First-principles data

BaCa2P2 (barium calcium phosphide) [P-3m1], evaluated at temperature T = 600 K
functional: r2SCAN+rVV10
median heat-carrier MFP: 21 nm
κ-weighted median phonon speed: 2.5 km s⁻¹
median lifetime of the phonons responsible for heat conduction: 7.3 ps

beta-BiTaO4, p-type conduction
functional: HSE06+SOC
S (900 K, doping 1e+18 cm⁻³): 708 μV K⁻¹
S (900 K, doping 1e+19 cm⁻³): 510 μV K⁻¹
S (900 K, doping 1e+20 cm⁻³): 312 μV K⁻¹
S (900 K, doping 1e+21 cm⁻³): 126 μV K⁻¹

InAlP2S8 [P222]
functional: r2SCAN+rVV10 and r2SCAN
Fröhlich electron-phonon coupling parameter for holes: 1.76
binding energy of the hole polaron: 64 meV
hole-polaron mass m_pol: 2.0 mₑ
averaged LO-phonon energy ELO: 36 meV

LaCuO3 [Ama2]
functional: DFT-r2SCAN
remark: without LO-TO splitting
highest optical phonon frequency at Γ: 663 cm⁻¹

SrNiCoF6 (strontium nickel cobalt fluoride) [P-31c], evaluated at temperature T = 300 K
functional: r2SCAN+U
cutoff frequency for 50% of the phonon heat transport: 54 cm⁻¹
cutoff frequency for 90% of the phonon heat transport: 129 cm⁻¹

ErSCl [Pmmn], electrons
functional: DFT-HSE06
S (300 K, doping 1e+18 cm⁻³): -564 μV K⁻¹
S (300 K, doping 1e+19 cm⁻³): -372 μV K⁻¹
S (300 K, doping 1e+20 cm⁻³): -209 μV K⁻¹
S (300 K, doping 1e+21 cm⁻³): -78 μV K⁻¹

RbBi3S5 (rubidium bismuth sulfide) [Pnma]
functional: r2SCAN+rVV10
1D u_rms(Rb) at 298 K: 0.184 Å
1D u_rms(Bi) at 298 K: 0.120 Å
1D u_rms(S) at 298 K: 0.122 Å

Sn2Se3S [Pm], at 600 K
functional: r2SCAN+rVV10
phononic part of the thermal conductivity for heat flow along the crystallographic a axis: 0.71 W m-1 K-1
LTC along the b-axis: 4.5 W m-1 K-1
κ_lat (c axis): 4.5 W m-1 K-1

SrZr(BO3)2 [R-3], evaluated at temperature T = 300 K
functional: DFT-r2SCAN
phononic part of the thermal conductivity for heat flow along the crystallographic a axis: 5.2 W m-1 K-1
LTC along the b-axis: 5.2 W m-1 K-1
κ_lat (c axis): 3.5 W m-1 K-1

SrPdTeO6 [P312]
functional: DFT-r2SCAN
root mean square atomic displacement (Sr, ∥ c, 298 K): 0.074 Å
√⟨u_⊥c²⟩ of Sr at 298 K: 0.090 Å
root mean square atomic displacement (Pd, ∥ c, 298 K): 0.074 Å
√⟨u_⊥c²⟩ of Pd at 298 K: 0.059 Å
root mean square atomic displacement (Te, ∥ c, 298 K): 0.074 Å
√⟨u_⊥c²⟩ of Te at 298 K: 0.059 Å

LiNbO3-type ZnGeO3, Ge 3d level, reference: germanium, in space group 227
functional: DFT-r2SCAN
VBM-referenced binding energy (BE): 29.33 eV
core-level ΔEb: -0.03 eV
core-level binding energy shift due to initial-state effects: -0.85 eV
screening contribution to ΔEB: 0.83 eV

La3YO6 (lanthanum yttrium oxide) [R-3]
functional: DFT-r2SCAN
rate of change of the top mode's frequency with pressure: 5.4 cm-1/GPa
Grüneisen constant of the highest-frequency vibration: 1.21
minimum mode Grüneisen parameter γ_min (ω ≥ 50 cm-1): -0.7
bulk modulus of elasticity: 125 GPa

double half-Heusler Ti2Ni2InSb
functional: DFT-r2SCAN
elastic modulus c11: 241 GPa
elastic modulus c12: 81.3 GPa
elastic modulus c13: 82.5 GPa
elastic modulus c33: 238 GPa
elastic modulus c44: 69.1 GPa
elastic modulus c66: 69.9 GPa

TlCuHfSe3 (thallium copper hafnium selenide) [Cmcm], evaluated at temperature T = 300 K
functional: DFT-r2SCAN
median vg (heat carriers, lowest-κ direction): 1.3 km s⁻¹
median relaxation time of heat-carrying phonons along the lowest-κ direction: 21 ps

Bi2Te3 (bismuth telluride) [P-3m1]
functional: r2SCAN+rVV10
E_above_hull: 0.0 meV/atom
atomisation energy per atom: 2.79 eV atom⁻¹
crystallographic density Dx: 7.46 g/cc
formation energy E_f calculated with spin–orbit coupling (SOC): -0.186 eV atom⁻¹
experimental value: Bi2Te3 (R-3m): cohesive energy 2.34 eV per atom (heats of formation), density 7.73 g/cm³ (298 K), formation enthalpy -77.4 kJ/mol, or -0.16 eV/atom (298 K)

Ge7Si9 [Pm]
functional: r2SCAN+SOC
remark: The undoped crystal's own electrons and holes change the coefficient by 10 μV/K or more up to 10¹⁸ per cm³ at 600 K and up to 10¹⁹ at 900 K, and the second set's often at heavier doping and lower temperature too. Those values hang on the gap, and on giving electrons and holes the same relaxation time. r2SCAN usually makes a gap too narrow. HSE06 gives these bands a gap of 0.95 eV
undoped Seebeck coefficient along the best-conducting direction at 300 K: 281 μV K⁻¹
undoped Seebeck coefficient along the best-conducting direction at 600 K: 101 μV K⁻¹
undoped Seebeck coefficient along the best-conducting direction at 900 K: 58 μV K⁻¹
intrinsic thermopower along the second most conductive direction at 300 K: -207 μV K⁻¹
intrinsic thermopower along the second most conductive direction at 600 K: -54 μV K⁻¹
intrinsic thermopower along the second most conductive direction at 900 K: -13 μV K⁻¹